First-principles data

When tetragonal (P4mm) PbTiO3(001) sandwiched between short-circuited Pt(001) electrodes (17 cation planes thick, ending in PbO, fcc Pt strained to fit the film, single domain, with Ba in place of all the outermost cations at its top interface, polarized away from the top interface, planes counted from the interface that the polarization points away from) is calculated with r2SCAN+rVV10 (remark: not checked against measurements; an interface reacted), the layer-resolved density of states at EF for cation layer 13 is 6.8e-05 per eV per cation, the layer-resolved density of states at EF for cation layer 14 is 0.00056 per eV per cation, the layer-resolved density of states at EF for cation layer 15 is 0.0024 per eV per cation, the layer-resolved density of states at EF for cation layer 16 is 0.0094 per eV per cation and the layer-resolved density of states at EF for cation layer 17 is 0.10 per eV per cation.

We ran r2SCAN+rVV10 on tetragonal (P4mm) KNbO3(001) sandwiched between short-circuited Pt(001) electrodes (17 cation planes thick, ending in NbO2, fcc Pt strained to fit the film, abrupt single-domain model, planes counted from the interface that the polarization points away from) (remark: not checked against measurements) and found that its layer-resolved density of states at EF for cation layer 13 is 0.26 per eV per cation, its layer-resolved density of states at EF for cation layer 14 is 0.0045 per eV per cation, its layer-resolved density of states at EF for cation layer 15 is 0.36 per eV per cation, its layer-resolved density of states at EF for cation layer 16 is 0.014 per eV per cation and its layer-resolved density of states at EF for cation layer 17 is 0.42 per eV per cation.